According to r2SCAN, Sr4FeO6 (space group C2/c) has an incompressibility of 97 GPa.

According to r2SCAN, a NbCuSi(112) slab (space group #129) has a workfunction of 4.47 eV.

At the r2SCAN level, ZrVN (space group P4/nmm) shows an incompressibility of 233 GPa.

At the r2SCAN level, MgZnSnO$_{4}$ (space group #91) shows a hole self-trapping energy of 0.411 eV and a position of the hole polaron level relative to the valence band edge of 1.48 eV.